Computed values

| Formula | Symmetry | Case | Theory | Remark | Result | experiment |
|---|---|---|---|---|---|---|
| trigonal C2As2Te | P-3m1 | - | PET-OMAD-S (machine-learned potential) | doubtful: it includes the strain energy of another functional's geometry | formation enthalpy 0.86 eV/atom | - |
| rock-salt RbF (0 0 1) surface | - | 14.4-Å-thick slab | DFT (PBE) | - | average nearest-neighbour interatomic distance 2.840 Å; separation of the film's two opposite outermost atomic planes 11.49 Å; shortest interatomic distance d_min 2.819 Å | - |
| monoclinic Th2SeS5 | Pm | - | rVV10 | - | hole effective mass m_h* harmonically averaged over directions 1.273 m₀ | - |
| rhombohedral PbSb2Te4 | R-3m | 2D form, 1-layer | r2SCAN+rVV10 | doubtful: it includes the strain energy of another functional's geometry | formation enthalpy -0.18 eV/atom | - |
| 3R-WS2 | R3m | sheet, 4 layers | PBE+D3(BJ) | - | average nearest-neighbour interatomic distance 2.408 Å; geometric thickness (center to center of the outermost atoms) 21.33 Å; mean spacing of neighbouring layers 6.059 Å | - |
| tetragonal YPtZn (1 1 0) surface | I4mm | 9.9-Å-thick slab | revPBE | - | work function 2.83 eV | - |
| hexagonal Ni2AsSb | P-6m2 | neutral vacant Ni site, 32-atom supercell, referenced to the pure elements | DFT (PBE) | - | formation energy E_f 0.56 eV | - |
| beta-Ga2O3 (1 0 0) surface | - | 6.0-Å-thick slab | HSE06@PBE | - | theoretical smallest direct gap 3.939 eV | bulk Ga2O3 (β, monoclinic, C2/m): smallest direct gap = 4.76 eV |
| monoclinic SnGeSb4Te8 | Cm | - | HSE06@PBE | doubtful: the gap is so narrow that the bands may be crossed or inverted | theoretical smallest direct gap 0.130 eV | - |
| Ba2HfRuO6 | P4/mmm | F substituting for O (next to 2 Ru), 16.7% F | DFT (r2SCAN) | not the ground state; doubtful | spin polarization near the Fermi level -44.05 %; total magnetic moment per cell 1.433 μB; largest single-site spin moment (m_max) 1.113 μB | - |
| ScAu2In | - | thin film exposing the (110) face, roughly 7 Å in thickness, outermost Au sites occupied by Ag | AM05 | doubtful | average DOS within approximately ±0.2 eV of the Fermi level 0.652 states/eV per atom | - |
| Cu2O | Pn-3m | F substituting for O, 1 in 8 | DFT (PBE) | doubtful: it includes the strain energy of another functional's geometry | substitution energy 1.12 eV | - |
| monoclinic Al6Sb2PAs3 | Cm | - | DFT (PBE) | - | m_e* 0.12 m₀ | - |
| trigonal Mo4S5Se3 | P3m1 | Sb substitutional on S (site 5 of 5), on 1 of 15 sublattice sites | r2SCANh | doubtful: the moment doesn't fit the electron count, so bands are partly filled on this k-mesh | theoretical widest band gap in the vicinity of the Fermi level 0.505 eV; theoretical gap between the highest occupied and lowest unoccupied levels 0.000 eV; total magnetic moment per cell 0.778 μB; largest single-site spin moment (m_max) 0.111 μB | - |
| LiBeAs | P4/nmm | (100) surface, 11.2 Å film | hybrid DFT (HSE06) | - | EA 2.68 eV | - |
| trigonal GaAl2P3 (11-20) surface | P3m1 | 7.7-Å-thick slab | DFT (PBE) | - | ionization potential (IP) 5.64 eV | - |
| Ga3AsSb2 | Pm | Ge substituting for Ga (site 3 of 6), 1 in 12 | DFT (PBEsol) | - | unit-cell parameter a 7.351 Å; unit cell dimension b 4.251 Å; unit cell dimension c 10.34 Å; average distance from the impurity site to the 4 nearest atoms 2.665 Å; relative change in volume per atom 1.031 % | - |
| rock-salt YSb | - | La substitutional on Y, on 1 of 16 sublattice sites | DFT (PBE) | - | substitution energy -0.10 eV | - |
| orthorhombic TiGeSi (1 1 0) surface | F222 | 8.5-Å-thick slab | DFT (PBE) | - | work function 4.00 eV | - |
| WCrO4 | P-421m | neutral Li interstitial, 24-atom cell | DFT (r2SCAN) | doubtful: the average over energy may be far from the value at the Fermi level itself, and can even change the other way | average DOS within approximately ±0.4 eV of the Fermi level 0.202 states/eV per atom; spin polarization near the Fermi level 33.32 % | - |
| rhombohedral Hf2CO | R-3m | neutral vacant Hf site, 28-atom supercell, referenced to the pure elements | DFT (PBE) | doubtful: it includes the strain energy of another functional's geometry | formation energy E_f 1.89 eV | - |
| orthorhombic Rb2KAsCl3F3 | Fmm2 | - | DFT (PBEsol) | doubtful | m_e* 1.19 m₀ | - |
| trigonal In3PAs2 (11-20) surface | P3m1 | 8.6-Å-thick slab | DFT (PBE) | - | average nearest-neighbour interatomic distance 2.609 Å; separation of the film's two opposite outermost atomic planes 7.155 Å; shortest interatomic distance d_min 2.547 Å | - |
| HfPdSi | - | thin film exposing the (001) face, roughly 11 Å in thickness, outermost Si sites occupied by Pb | DFT (r2SCAN) | - | work function 4.02 eV | - |
| cubic CaIn2O4 | Fd-3m | neutral vacant Ca site, calculated in a cell of 28 atoms | PBE+D3 | - | total magnetic moment per cell 2 μB; largest single-site spin moment (m_max) 0.509 μB | - |
| cubic Hf4CN3 | Pm-3m | - | DFT (r2SCAN) | - | cell volume per atom 11.8 Å³/atom | - |
| Cs2TiBrICl4 | I4mm | (100) surface, 3.7 Å film | PET-OMat-S (machine-learned potential) | - | surface energy σ 0.08 J m⁻² | - |
| orthorhombic Na2SeO4 | Fddd | neutral Se interstitial, calculated in a cell of 28 atoms | HSEsol | - | theoretical widest band gap in the vicinity of the Fermi level 3.704 eV; theoretical gap between the highest occupied and lowest unoccupied levels 3.704 eV | - |
| orthorhombic Nb2WMoS8 | Pmm2 | P substitutional on S (next to 1 Nb and 2 W), on 1 of 16 sublattice sites | r2SCAN+D3(BJ) | - | average DOS within approximately ±0.4 eV of the Fermi level 0.443 states/eV per atom | - |
| orthorhombic WMoP2I2 | Pmc21 | - | rev-vdW-DF2 | - | cell volume per atom 22.2 Å³/atom | - |
| MgGeO3 | C2/m | - | rigid-ion Morse (force field) | - | G_VRH 31.43 GPa; Hill-averaged Young's modulus 88.28 GPa; Poisson's ratio from the Hill-averaged bulk and shear moduli 0.404; longitudinal sound speed in the polycrystalline material 6.600 km/s; shear sound speed (polycrystalline) 2.644 km/s; θ_D from the mean sound velocity 404.6 K | MgGeO3 (ilmenite structure, R-3): longitudinal speed of sound = 7.97 km/s (polycrystal), transverse speed of sound = 4.21 km/s (polycrystal) |
| trigonal Al2B2P3N | P3m1 | - | DFT (PBE) | - | density 2.764 g/cm^3; average nearest-neighbour interatomic distance 1.932 Å; unit-cell parameter a 3.333 Å; unit cell dimension c 11.40 Å; mean nearest-neighbor distance d_NN(N) 1.585 Å; mean nearest-neighbor distance d_NN(P) 2.024 Å | - |